First-principles data

a-InGaZnO (In:Ga:Zn = 1:1:2), Ga atom (bonded to 4 O; 3.69 Å from the defect) at an O vacancy holding two H (charge +2; as one H on metal and a hydroxyl; the missing O was bonded to 1 In, 1 Ga and 2 Zn; nearest metals Zn at 2.0 Å, Zn at 2.0 Å, In at 2.2 Å, Ga at 2.4 Å and Zn at 3.4 Å) by HSE06 on r2SCAN geometries (remark: such values missed their lab check; a learned potential made the glass) => gallium-71 quadrupolar coupling C_Q 12.1 MHz
CoSi2 (Fm-3m, No. 225), decohesion at a (111) layer of palladium atoms substituting for cobalt, fluorite-type structure, 2.05 Pd per nm² or 1 per 4 primitive cells of the plane, neutral cell, cut between atomic planes 1.53 Å apart, with Si outermost on both sides by r2SCAN => unrelaxed separation energy at an opening displacement of 0.25 Å 0.394 J m⁻², unrelaxed separation energy at an opening displacement of 0.45 Å 0.951 J m⁻², unrelaxed separation energy at an opening displacement of 0.65 Å 1.506 J m⁻², unrelaxed separation energy at an opening displacement of 0.9 Å 2.098 J m⁻², unrelaxed separation energy at an opening displacement of 1.4 Å 2.815 J m⁻², unrelaxed separation energy at an opening displacement of 2.2 Å 3.115 J m⁻²
Ga2O3 in the amorphous state, Ga atom (with a share of the trapped electrons; neighbours O at 1.87, 1.96 and 1.98 Å; nearest metal Ga at 2.68 Å; 1.61 Å from the defect) at an O vacancy (charge 0; the missing O was bonded to 3 Ga; nearest metals Ga at 1.6 Å, Ga at 1.8 Å, Ga at 2.1 Å, Ga at 3.1 Å and Ga at 3.3 Å) by HSE06 ΔSCF on r2SCAN geometries (remark: not checked against measurements; a learned potential made the glass) => Ga 2p BE shift vs. mean Ga BE of the defect-free film -0.94 eV
gas-phase reaction SiHCl3 + CH3CH2OH → SiHCl2OCH2CH3 + HCl by transition-state theory with Eckart tunneling on PW6B95-D3(BJ)//ωB97X-D3(BJ) (remark: the same calculation in ωB97M-V missed its lab check on rates; part of the path wasn't followed, so the barrier may be higher) => log10 of the high-pressure-limit rate constant (cm³ molecule⁻¹ s⁻¹) at 100 °C -21.4, log10 of the high-pressure-limit rate constant (cm³ molecule⁻¹ s⁻¹) at 200 °C -20.1, log10 of the high-pressure-limit rate constant (cm³ molecule⁻¹ s⁻¹) at 300 °C -19.2, log10 of the high-pressure-limit rate constant (cm³ molecule⁻¹ s⁻¹) at 400 °C -18.5
Ta adatom on bare RuAl(110) by r2SCAN+rVV10 (remark: this method missed its lab check on barriers; the program warned about an electronic state; the slab's magnetism may be an artefact) => minimum activation energy for surface diffusion by hopping 1.729 eV
α-GaN, Sn-F pair (Sn_{Ga}–F_{i}), charge +1, spin 1/2, about C1 symmetry, nucleus: Sn with 4 N at 2.05 to 2.07 Å and 1 F at 2.23 Å, part of the defect, 4.08 Å from the atom with the most spin by HSE06 (remark: the isotropic part lacks core polarization) => Fermi contact term of the ¹¹⁹Sn hyperfine interaction 13.4 MHz, A_dip(¹¹⁹Sn) (A∥ = A_iso + 2A_dip) -1.04 MHz
C-type Y2O3, Sb dopant on an Y site, on the Y site with 6 O neighbours at a mean 2.28 Å, net spin 0 μB at charge 0 and 1 μB at charge -1, in a metastable form at charge 0 by HISS (remark: one charge is never the lowest (negative U)) => ΔQ in the one-dimensional configuration coordinate diagram (0/-1) 6.10 amu^½ Å, largest atomic displacement between the 0 and -1 charge states 0.72 Å
hydroxylated (0001) surface of hexagonal La2O3 with 10.0 OH groups per nm², reaction O-H* + O-AlMeCl* → (O)2AlCl* + CH4 (later ligand exchange; following O-H* + AlMe2Cl → O-AlMeCl* + CH4; the grafted Al is bonded to one O and one OH of the surface), 1.20 nm² cell by transition-state theory on HSE06-D3(BJ)//r2SCAN+rVV10 (remark: r2SCAN+rVV10 missed its lab check on barriers) => log k (base 10, s⁻¹), 100 °C -11.6, log k (base 10, s⁻¹), 200 °C -6.4, log k (base 10, s⁻¹), 300 °C -3.0, log k (base 10, s⁻¹), 400 °C -0.7
added Pt atom in a-Ru50Ti50, relaxed from the largest voids, mean over sites by PBEsol on r2SCAN geometries (remark: not checked against measurements; a learned potential made the glass; the glass settled further at some sites) => heat of solution relative to bulk Pt -0.95 eV
amorphous Ga-Zn oxide (Ga:Zn = 1:1), Ga atom (bonded to 5 O; 2.62 Å from the defect) at interstitial H (charge +1; as a hydroxyl; nearest metals Zn at 2.3 Å, Ga at 2.3 Å, Zn at 2.4 Å, Ga at 2.6 Å and Ga at 2.6 Å) by HSE06 on r2SCAN geometries (remark: such values missed their lab check; a learned potential made the glass) => gallium-71 quadrupolar coupling C_Q 21.3 MHz
h-BN (P6_3/mmc, No. 194), N-H pair (N_{B}–H_{i}), at the measured lattice, charge 0, spin 1/2, about Cs symmetry, nucleus: B with 3 N at 1.43 to 1.44 Å, 2.44 Å from the atom with the most spin, mean of 2 alike by HSE06 => ¹¹B quadrupolar coupling constant CQ 3.64 MHz, quadrupolar asymmetry parameter ηQ 0.11, Voronoi atomic spin population ρ 0.018 electrons, net s-electron spin within the atom's projector augmented-wave sphere 0.003 electrons, integrated p spin density inside the atomic PAW sphere 0.011 electrons
interstitial H in amorphous In-W oxide (In:W = 5:1) by HSE06 (remark: a learned potential made the glass; not checked against measurements; the RPA puts such levels lower in energy; single trapped electrons weren't searched, and may be lower in hybrids) => standard deviation of the (+1/-1) charge transition level over sites 0.18 eV, standard deviation among sites of the charge-state transition level (+1/-1), after any energetically downhill hop in either charge state 0.19 eV, standard deviation across defect sites of the +1/-1 thermodynamic transition level (non-hydride configurations excluded at charge -1) 0.19 eV
Si0.5Ge0.5(100)-(2×1), with one Cl on each dimer atom, etch step H(g) → H (on the site's neighbour Si), with none of the surface's bonds parted (the first reaction of H• near the Si-Si back bond of (*Si)2SiCl2; once the site has reacted with 1 Cl2), near the site: one Si that starts bonded to Si at 2.33, Si at 2.35, Si at 2.35 and Ge at 2.41 Å, 1.22 nm² cell by transition-state theory on rev-vdW-DF2//r2SCAN+rVV10 (remark: r2SCAN+rVV10 missed its lab check on barriers; another bond may react more easily; includes the strain of a crowded layer; one random arrangement of the alloy; semilocal DFT tends to lower or remove radicals' barriers; the saddle may be that of another motion) => common logarithm of the rate in s⁻¹ per empty site for crossing the barrier from the gas at 1 Torr and 25 °C 4.3, common logarithm of the rate in s⁻¹ per empty site for crossing the barrier from the gas at 1 Torr and 250 °C 4.7, common logarithm of the rate in s⁻¹ per empty site for crossing the barrier from the gas at 1 Torr and 600 °C 4.9
amorphous InGaO_x (In/Ga = 3/1), In atom (bonded to 6 O; 3.40 Å from the defect) at an O vacancy holding one H (charge +1; as H on metal; the missing O was bonded to 4 In; nearest metals In at 2.0 Å, In at 2.2 Å, In at 2.4 Å, In at 2.6 Å and In at 3.3 Å) by LAK on r2SCAN geometries (remark: such values missed their lab check, which had only other elements; a learned potential made the glass; the sign means little, as η is near 1) => ¹¹⁵In quadrupolar coupling constant C_Q -146 MHz
α-cristobalite SiO2(101) slab carrying 4.9 OCH3 per nm² of surface, S atom (in C2H5S; bonded to C, and to C of the surface; accepting an H bond from O) of reacted EtSH (split into C3H8S (with CH3 from the slab, with no bond to the surface) and H (on O)), coverage 0.61 per nm² by HSE06 ΔSCF on r2SCAN+rVV10 geometries (remark: its lab check passed, but had no case like this; other products may be lower) => BE(S 2p3/2) relative to E_vac of the surface prior to adsorption (single-line experimental calibration) 168.13 eV
shorted MIM capacitor with a wurtzite Al0.67Sc0.33N(0001) dielectric and Mo(110) electrodes, 8 cation planes thick, ordered alloy with zigzag chains of the rarer cation, bcc Mo strained to fit the film, single domain, with 1/3 F added for each outermost cation at its top interface, polarized toward the top interface by PBEsol on r2SCAN+rVV10 geometries (remark: not checked against measurements) => top-contact Schottky barrier for electrons minus that of the stoichiometric contact -0.06 eV